DFT results

NiOF₃ (C2/m) (-2.4% uniaxial strain along [010], other dimensions held) was studied in r2SCAN, where its computed band gap equals 0.00 eV.
Zr₈NiPtGa₂ (P422) was studied in HSE06, where its computed band gap equals 0.00 eV.
SiHI₃ (P6₃) (at 2 GPa) was studied in HSE06+D3, where its computed band gap equals 4.12 eV.
Within HSE06, RuCoNiCu₂Al₅ (Amm2) (-3.6% uniaxial strain along [001]) is found to have a computed band gap of 0.00 eV.
Within HSE12s+SOC, SrPt₂SbGe (P4/nmm) is found to have a computed band gap of 0.00 eV.
Within DD-r²SCANH, Cs₂RbTl₃I₆ (C2/m) is found to have a computed band gap of 4.86 eV.
R-Nb₂O₅ (C2/m) (+2% biaxial strain in the (010) plane, other dimensions held) was studied in HSE06, where its computed band gap equals 3.98 eV. Experimentally, unstrained Nb2O5 (U3O8 type) has a band gap of 3.3 eV.
Ti₇InN₂ (Fm3̄m) was studied in rMS-RPBEl, where its computed band gap equals 0.00 eV.